Within DFT-HSE06, cubic PtSbTe (space group P2$_{1}$3) is found to have a calculated band gap of 0.00 eV.
Within DFT-PBEsol, a (101) slab of tetragonal VIr$_{2}$ (space group I4$_{1}$/amd) (11.2 Å thick film) is found to have a calculated band gap of 0.00 eV.
A film with its surfaces parallel to the (101) planes of V$_{5}$W$_{4}$Ru (~9 Å thick ({510} of the parent cubic lattice), outermost V replaced by Ta) was studied in HISS, where its calculated band gap equals 0.00 eV.
A (010) slab of monoclinic Ti$_{4}$Mo$_{3}$ (space group Cm) (6.3 Å thick film) was studied in DFT-HSE06, where its calculated band gap equals 0.00 eV.
Within DFT-HSE06, a film with its surfaces parallel to the (11$\bar{2}$0) planes of SrPtAs (~11 Å thick, indexed on the ordered crystal's axes) is found to have a calculated band gap of 0.00 eV.
Within DFT-r2SCAN, the (11-20) surface of Rb2NaIrCl6 (space group P-3m1) (10.5 Å film) is found to have a calculated band gap of 1.98 eV.
Within HSE03, a (110) slab of tetragonal MgMo$_{4}$Ir$_{5}$ (space group P4/mmm) (3.9 Å thick film) is found to have a calculated band gap of 0.00 eV.
Nb2Co3Al (space group P63/mmc) was studied in DFT-HSE06, where its calculated band gap equals 0.00 eV.
Within DFT-HSE06, Ba2TiSnO6 (space group P4/mmm) is found to have a calculated band gap of 4.06 eV.
A nanosheet of trigonal HfSn$_{2}$S$_{6}$ (space group P$\bar{3}$1m) (2-layer) was studied in HSE06+D3, where its calculated band gap equals 1.96 eV.
monoclinic CsKHf$_{2}$Te$_{4}$ (space group Pm) was studied in DFT (LDA), where its calculated band gap equals 0.00 eV.
Cd2Al8Sb2AsP5Se2 (space group Pm) was studied in DD-r2SCANH, where its calculated band gap equals 1.54 eV.
A (100) slab of tetragonal NbMo$_{4}$ (space group I4/m) (10.6 Å thick film) was studied in SCAN+rVV10, where its calculated band gap equals 0.00 eV.
A (110) slab of tetragonal La$_{5}$PtZn$_{4}$ (space group P4/mmm) (7.8 Å thick film) was studied in HSE03, where its calculated band gap equals 0.00 eV.
A (001) slab of monoclinic Pb$_{2}$RuBiO$_{6}$ (space group P2$_{1}$/c) (12.5 Å thick film) was studied in PBEsol+DMFT (remark: not the ground state), where its calculated band gap equals 0.85 eV.
tetragonal ZnGa$_{2}$Po$_{4}$ (space group I$\bar{4}$2m) was studied in DFT (LDA), where its calculated band gap equals 0.00 eV.
Within DFT-r2SCAN, a (001) film of Pd2AuCu2 (about 9 Å thick ({110} on the underlying tetragonal axes), with Pt for the outermost Pd) is found to have a calculated band gap of 0.00 eV.
Within r2SCAN+SOC, a (0001) slab of rhombohedral TaRh$_{3}$ (space group R$\bar{3}$m) (4.4 Å thick film) is found to have a calculated band gap of 0.00 eV.
A (001) slab of monoclinic BaTeSe$_{2}$ (space group C2/c) (7.2 Å thick film) was studied in rVV10, where its calculated band gap equals 0.42 eV.
Within DFT-PBEsol, a (100) film of BaTiNiAs2 (about 12 Å thick, with Hf for the outermost Ti) is found to have a calculated band gap of 0.00 eV.
orthorhombic In$_{2}$Te (space group Cmcm) was studied in HSE12s, where its calculated band gap equals 0.00 eV.
Within DFT-HSE06, a (010) slab of monoclinic FeBi$_{2}$HfO$_{6}$ (space group P2$_{1}$/c) (9.0 Å thick film) is found to have a calculated band gap of 3.00 eV.
tetragonal ScRu$_{2}$P$_{2}$ (space group I4/mmm) was studied in DFT-HSE06, where its calculated band gap equals 0.00 eV.
A (001) slab of orthorhombic MgCd$_{2}$S$_{3}$ (space group Immm) (11.3 Å thick film) was studied in DFT-HSE06, where its calculated band gap equals 1.45 eV.